First-principles data

HfC [Fm-3m], Os on C's site by r2SCAN meta-GGA → partial charge on osmium from Bader analysis -1.58 e, μ(Os) 0 μ_B, V_rel 17.1 Å^3, closest Os-Hf contact 2.42 Å, closest Os-C contact 2.93 Å
zirconium carbide [Fm-3m, No. 225], Os diffusing by the vacancy mechanism, occupying the Zr lattice site, associated with a missing Zr atom by r2SCAN meta-GGA → net atomic charge of Os from Bader analysis, lowest-energy state 0.35 e, Os magnetic moment in the lowest-energy configuration 0 μ_B, relaxation volume in the lowest-energy state -8.8 Å^3, d_min(Os-C) in the lowest-energy configuration 2.03 Å
niobium nitride [P-6m2, No. 187], Os_i diffusion by r2SCAN meta-GGA → Q_B(Os, TS) from Bader charge analysis -0.54 e, transition-state osmium magnetic moment 0 μ_B, transition-state relaxation volume 25.1 Å^3, shortest Os-N interatomic distance at the saddle point 2.02 Å, shortest Os-Nb interatomic distance at the saddle point 2.34 Å
dimolybdenum nitride [I4_1/amd, No. 141], Os-for-N substitution by r2SCAN meta-GGA → partial charge on osmium from Bader analysis -1.09 e, μ(Os) 0 μ_B, V_rel 18.4 Å^3, closest Os-Mo contact 2.29 Å, closest Os-N contact 2.74 Å
VN [P-6m2], Os migration by the vacancy mechanism, on N's site, paired with a vacancy of N by r2SCAN meta-GGA → net atomic charge of Os from Bader analysis, lowest-energy state -0.56 e, Os magnetic moment in the lowest-energy configuration 0 μ_B, relaxation volume in the lowest-energy state 12.6 Å^3, d_min(Os-V) in the lowest-energy configuration 2.25 Å, d_min(Os-N) in the lowest-energy configuration 2.27 Å